Computed values

Fe2YLaO6 (P4/mmm)
functional: r²SCAN+rVV10
total magnetic moment per atom: 0.76 μB/atom

Li2FeP2S6 (P312), +1.5% biaxial strain in the (0001) plane, other dimensions held
functional: DFT (PBEsol)
total magnetic moment per atom: 0.36 μB/atom